Calculated properties

Q: What does DFT-LDA give for the neutral point defect Ta_Al in AlTiTaO6 (space group P42nm, tetragonal) (36-atom cell) (remark: doubtful: the moment doesn't fit the electron count, so bands are partly filled on this k-mesh)?
A: The total spin magnetic moment of the cell is 1.836 μ_B and the maximum local spin moment is 0.451 μ_B.

Task: estimate the HSE06 hybrid DFT result for the (100) surface of Nb5Ni (space group Cmmm) (9.1 Å film) (remark: doubtful: it includes the strain energy of another functional's geometry).
Answer: surface energy 2.3 J/m^2